DFT results

According to PBEsol, the (110) surface of Pt2ZnSi2 (C2/m) (12.4 Å film) has a nearest-neighbor distance averaged over all atoms of 2.405 Å, a film thickness t from the outermost nuclear positions of 11.40 Å and a shortest interatomic contact of 2.308 Å. At the r²SCAN level, the (100) surface of In2AsSb (C2/m) (13.5 Å film) shows a nearest-neighbor distance averaged over all atoms of 2.760 Å, a film thickness t from the outermost nuclear positions of 12.48 Å and a shortest interatomic contact of 2.656 Å.